Simulation summary

Ta2WVS8 (P3m1, #156), P atom occupying a S lattice site (site 6 of 8), 1 of 24 replaced by rVV10 → substitution energy E_sub 1.80 eV
BeZn5S3Se3 (Cm, #8), Br atom occupying a S lattice site (site 2 of 3), 1 of 9 replaced by PET-OMat-S (machine-learned potential) → substitution energy E_sub 0.85 eV
SrNi4In2 (I4/mcm, #140), Sn atom occupying an In lattice site, 1 of 8 replaced by GGA-PBEsol → substitution energy E_sub -0.52 eV
PtTe (R-3m, #166), I atom occupying a Te lattice site, 1 of 26 replaced by r²SCAN+D3(BJ) → substitution energy E_sub 0.34 eV
MoMnFeAl (P4mm, #99), vanadium atom occupying a Mn lattice site, 1 of 8 replaced by MACE-MPA-0 (machine-learned potential) → substitution energy E_sub 0.26 eV
Mg5Zn3O8 (P2/m, #10), Ga atom occupying a Mg lattice site (site 3 of 3), 1 of 10 replaced by HSE (remark: doubtful: it includes the strain energy of another functional's geometry) → substitution energy E_sub 4.60 eV
Ga3AlN4 (Pmm2), Si substituting for N (next to 1 Al and 3 Ga), 1 in 16 by HSE (remark: doubtful: it includes the strain energy of another functional's geometry) → substitution energy E_sub 6.29 eV
Mg3Ru2Ga3 (P-62m), Pt substituting for Ru, 1 in 6 by GGA-PBEsol → substitution energy E_sub -0.88 eV